Computed values

As₂CuY (100) (I4/mmm), 3.9 Å film / GAM / calculated E_gap 0.00 eV
GeZr₂ (P6̄2m) / r²SCAN / cell volume per atom 20.3 Å³ per atom
IrCo, (010) film, about 8 Å thick ({0001} on the underlying hexagonal axes) / BEEF-vdW / workfunction 5.47 eV
Nb₃Si₂ (100) (P4/mbm), 16.8 Å film / optB88-vdW / average DOS within approximately ±0.2 eV of the Fermi level 0.667 states/eV per atom